## amorphous In-Zn oxide (In:Zn = 1:1), O atom (bonded to 3 In and 1 Zn; 2.80 Å from the defect) at interstitial H (charge +1; as a hydroxyl; nearest metals Zn at 2.3 Å, Zn at 2.3 Å, Zn at 2.6 Å, In at 2.6 Å and In at 2.8 Å)
r²SCAN results
remark: such values missed their lab check; a learned potential made the glass
quadrupole coupling C_Q of ¹⁷O: -3.43 MHz
field-gradient asymmetry η: 0.39